Calculated properties

| Compound | Space group | System | Method | Remark | Result |
|---|---|---|---|---|---|
| oxygen interstitial defect in amorphous In-Ga-Zn oxide of metal composition In:Ga:Zn = 2:3:1 | - | site whose q = 0 relaxed structure is a peroxide, In–O distances 2.16 and 2.26 Å to one O and 2.16 and 2.24 Å to its partner, n-type limit with EF at the CBM, ½O2 reservoir | HSE06 | a learned potential made the glass; not checked against measurements, and a related check on crystals missed; one site in one model | formation energy (charge 0) 1.10 eV; formation energy (charge -2) -1.66 eV |
| cyclo[CH2CH2CH2CH2CHCH] on the Si termination of tetragonal MoSi2(112) | - | - | optB88-vdW//rev-vdW-DF2 | the same calculation in rev-vdW-DF2 missed its lab check | adsorption energy (negative if bound) -1.30 eV; formation energy (against CH4(g) and H2(g)) 3.91 eV |
| Σ33 (441)[1-10] symmetric tilt grain boundary in rock-salt TiN | - | - | r2SCAN | not checked against measurements | work of separation to the crystal's plain, relaxed faces 3.74 J/m²; work of cleaving the perfect crystal on the boundary's planes 6.06 J/m² |
| gaseous W(iPr)F5 | - | - | PBE0-D3(BJ) | - | W-C distance (centre to ligand) 2.126 Å; shortest W-F distance (centre to ligand) 1.846 Å; longest W-F distance (centre to ligand) 1.856 Å; intrinsic atomic orbital charge on the central W 2.30 e; Bader charge on the central W 3.20 e |
| single W adatom on Mo(110) with 0.25 ML Co substituted into the top layer | - | - | RPBE | not checked against measurements; the added element's arrangement is assumed | hopping diffusion barrier in the easiest direction 1.148 eV; barrier for exchange with a surface atom 1.113 eV |
| H-covered Si(001)-2×1, with one C atom just under the site | - | reaction SiH2(g) + H* → SiH3* (insertion in a surface bond) at a surface Si atom, 2.36 nm² cell | r2SCAN+rVV10 | a structure isn't fully relaxed | zero-point correction to the reaction energy (from the separated reactants to the product) 0.15 eV |
| a Si dangling bond (backed by three Si) near the interface of Al2O3 on Si(001) | - | 0.9 Å into the Si from interface 1, the upper (001) face of Si against Al2O3, total charge 0, reaction: Si-H + H′2 → Si-H′ + HH′ | r2SCAN | one path at one site in one model; the same calculation in HSE06 missed its lab check | reaction energy (final less initial state) 0.00 eV |
| glassy SiO2 | - | one Kr atom, at one supercell's bottleneck, ringed by 7 Si and 7 O atoms and centred 2.19 Å from the nearest atom of the empty host, with a closest Kr–O contact of 2.63 Å | r2SCAN+rVV10 | a learned potential made the glass | length of the hop over the barrier 4.2 Å; largest net move of an atom of the glass in the hop over the barrier 0.2 Å; barrier of that single hop from its shallower side (at coarser settings) 1.20 eV; barrier of that single hop from its deeper side (at coarser settings) 1.88 eV |
| a-InGaZnO (In:Ga:Zn = 5:1:6) | - | Zn atom (bonded to 4 O; 3.71 Å from the defect) at an O vacancy (charge +2; the missing O was bonded to 2 In and 2 Zn; nearest metals In at 2.5 Å, Zn at 2.6 Å, Zn at 2.6 Å, Zn at 2.6 Å and In at 2.7 Å) | HSE06 on r2SCAN geometries | such values missed their lab check; a learned potential made the glass | quadrupole coupling C_Q of ⁶⁷Zn 14.6 MHz |
| stack of Al2O3 on Al0.25Ga0.75N(0001) | - | interface 2, Al0.25Ga0.75N with N polarity, (000-1) plane, adjoining Al2O3 | HSE06 | one small model of the interface; this method missed its lab check | valence band offset (VBM of Al0.25Ga0.75N less that of amorphous Al2O3) 1.03 eV; conduction band offset (CBM of amorphous Al2O3 less that of Al0.25Ga0.75N) 0.70 eV |
| clean wurtzite ZnO(10-10) | - | N atom (in C2H6N; bonded to 2 C, and to 2 Zn of the surface) of the adsorbed product of the step SiMe3(NMe2) → SiMe3* + NMe2*, θ = 0.75 nm⁻² | r2SCAN+rVV10 | the product may have lower forms | bond length N-C 1.47 Å; shortest bond length N-Zn (to the surface) 2.05 Å; longest bond length N-Zn (to the surface) 2.07 Å; height above the adsorbate-free surface's top heavy atom 1.6 Å |
| (0001) surface of β-Si3N4 bearing 6.0 chlorine atoms and 6.0 NH groups per square nanometer | - | reaction Mo(CO)6 → Mo(CO)5* + CO, 1.50 nm² slab cell, gas phase at 10 Pa | transition-state theory on HSE06-D3(BJ)//r2SCAN+rVV10 | r2SCAN+rVV10 missed its lab check on sticking probabilities | log10 of the net rate per site in s⁻¹, ignoring competing reactions (150 °C) -12.7; log10 of the net rate per site in s⁻¹, ignoring competing reactions (250 °C) -10.1; log10 of the net rate per site in s⁻¹, ignoring competing reactions (350 °C) -8.4; log10 of the net rate per site in s⁻¹, ignoring competing reactions (450 °C) -7.1 |
| [Pb(NH3)2(OH)(H2O)]⁺ dissolved in water | - | distorted seesaw, singlet | ωB97M-V/SMD//B3LYP-D4 with no outer waters | - | lowest Wiberg bond order from Pb to ammonia 0.34; highest Wiberg bond order from Pb to ammonia 0.37; Wiberg bond order from Pb to hydroxide 0.57; Wiberg bond order from Pb to water 0.14 |
| orthorhombic Pca2_1 Hf0.5Zr0.5O2:Al (6.25% of cation sites) with compensating vacancies on 1.56% and additional uncompensated vacancies on 1.56% of the O sites | - | cell and ions relaxed to zero stress, single Hf15Zr15Al2O62 SQS cell, single-domain state, 1 along the long axis, 3 along P measured from the fluorite phase | HSE06 | not checked against measurements | elastic constant C44 77 GPa; elastic constant C55 58 GPa; elastic constant C66 103 GPa |
| vacuum-separated HfO2 (100) slab containing 6 cation planes and constructed from the non-centrosymmetric orthorhombic structure (space group Pca2_1) | - | polarization axis c, +1.5% applied biaxial strain, adsorbate-free | r2SCAN+rVV10 | not checked against measurements; it may have no barrier to the lower form; only metastable | spacing between cation layers 1 and 2 (counted from the surface, mean of both faces) 2.622 Å; spacing between cation layers 2 and 3 (counted from the surface, mean of both faces) 2.614 Å; spacing between cation layers 3 and 4 (counted from the surface, mean of both faces) 2.605 Å |
| the aqueous half-reaction [Ru(NH3)(H2O)5]³⁺ + e⁻ ⇌ [Ru(NH3)(H2O)5]²⁺ | - | - | ωB97M-V/C-PCM//B3LYP-D4 with no outer waters and a literature proton hydration energy | the same calculation in ωB97M-V/SMD missed its lab check | standard reduction potential vs SHE 1.55 V |
| isolated neutral Cr–Se atom pair | - | lowest state identified, atoms colliding head-on, vs. initial relative kinetic energy | scalar-relativistic CCSD(T) | not checked against measurements | distance of closest approach (at 1 eV) 1.731 Å; distance of closest approach (at 3 eV) 1.653 Å; distance of closest approach (at 10 eV) 1.490 Å; distance of closest approach (at 30 eV) 1.281 Å; distance of closest approach (at 100 eV) 1.020 Å; distance of closest approach (at 300 eV) 0.787 Å |
| otherwise H-covered InN(0001)-(2×2) N-adatom surface | - | reaction NH2* + H* → NH3(g) (recombinative desorption) at an adatom and the nearest rest atom (N-H and In-NH2), surface supercell of 1.30 nm² | rev-vdW-DF2//r2SCAN+rVV10 | not checked against measurements | reaction energy (to the adsorbed products, before desorption) 1.40 eV |
| BaZn5 | #63 | r2SCAN-relaxed structure, c < b < a | r2SCAN | - | ballistic conductance per area (across the (001) plane) 0.444 ×10¹⁵ S/m²; ballistic conductance per area (across the (100) plane) 0.326 ×10¹⁵ S/m²; ballistic conductance per area (across the (010) plane) 0.376 ×10¹⁵ S/m²; ballistic conductance per area (across the (110) plane) 0.356 ×10¹⁵ S/m²; ballistic conductance per area (across the (101) plane) 0.429 ×10¹⁵ S/m²; ballistic conductance per area (across the (011) plane) 0.428 ×10¹⁵ S/m² |
| InGaZnO4 (IGZO) | #10 | P incorporated on the O sublattice, with an ordered cation distribution, O site with local environment 3 In + 1 Zn, mean neighbour distance 2.12 Å, net spin moment 0 μB when the charge is +7 and 1 μB when it is +6, in a metastable geometry when it is +7 | HISS | it has rearranged away from the named sites; one charge is never the lowest (negative U); an unsure charge correction; from an extrapolated curve; such values missed their lab check | relaxation energy (charge +6, from the geometry of charge +7) 1.63 eV |
| HF adsorbed on bare Co(0001) | - | coverage 1.19 per nm², intact | vdW-DF2 | the same calculation in r2SCAN+rVV10 missed its lab check | adsorption energy (negative if bound) -0.15 eV |
| dimerized Si(100)-(2×1) slab bearing one OH per dimer along one side of the row and one H per dimer along the other | - | reaction aniline → NHPh* + H* (by N-H scission, opening one of the surface's Si-Si bonds), supercell area of 1.18 nm² | rev-vdW-DF2//r2SCAN+rVV10 | r2SCAN+rVV10 missed its lab check on barriers; the saddle covers only part of the step | activation barrier (from the adsorbed state) 1.27 eV; transition-state energy (relative to the separated reactants) 0.51 eV |
| rutile GeO2 | P42/mnm | As on Ge's site, charge +1, no free-carrier scattering, averaged over directions | r2SCAN + T-matrix and Boltzmann transport | this method missed its lab check on dopants that give free carriers; the defect's scattering is probably a little low; the change in the bonds probably reaches beyond the atoms calculated | lattice thermal conductivity at 300 K (1e17 defects/cm³) 53.5 W/(m K); lattice thermal conductivity at 300 K (1e18 defects/cm³) 53.5 W/(m K); lattice thermal conductivity at 300 K (1e19 defects/cm³) 53.3 W/(m K); lattice thermal conductivity at 300 K (1e20 defects/cm³) 51.5 W/(m K); lattice thermal conductivity at 300 K (1e21 defects/cm³) 41.1 W/(m K) |
| the aqueous half-reaction [MoOF4(OH)]²⁻ + H⁺ + e⁻ ⇌ [MoF4(OH)2]²⁻ | - | - | r2SCAN-D4/SMD//B3LYP-D4 with no outer waters | the same calculation in ωB97M-V/SMD missed its lab check; the method's mean absolute error on like measurements is 0.26 V | standard reduction potential vs SHE -0.60 V |